Computed values

| compound | space group | functional | volume per atom [A^3/atom] |
|---|---|---|---|
| LaAsS | Pnma | r2SCAN+rVV10 | 23.7 |